* α-cristobalite SiO2(101) with 4.9 single silanols per nm², band of the O-H stretch of weakly hydrogen-bonded OH bonded to Si (one mode per cell) at the reacting site before the step O-SiMe3* + ZrCp(NMe2)3 → O-Zr(C5H5)(NMe2)2* + SiMe3(NMe2) (earlier: SiMe3(NMe2) binds at O-H and loses NMe2 as HNMe2), 1.6 nm² cell: rev-vdW-DF2 (remark: such values missed their lab check in r2SCAN+rVV10) harmonic frequency 3535 cm-1